Simulation summary

Within r2SCAN+rVV10, YBe2B13 in C2/m is found to have a ΔE_f of -0.13 eV atom⁻¹.
CsNa2Sb in Fm-3m was studied in HSE06+D3, where its ΔE_f equals -0.52 eV atom⁻¹.
Within HSE06+D3, ZnBeTe2 in Pna2_1 is found to have a ΔE_f of -0.48 eV atom⁻¹.
Within HSE06, Ba12Sr4Ca7Mo8O45(BO3) in P1 is found to have a ΔE_f of -2.69 eV atom⁻¹.